Calculated properties

orthorhombic PbSnS2 (Amm2), under biaxial strain of +1% in the (001) plane / rVV10 / computed minimum direct band gap: 0.834 eV
Ti3NbAl12 (Im-3m) / WC / computed bandgap energy: 0.00 eV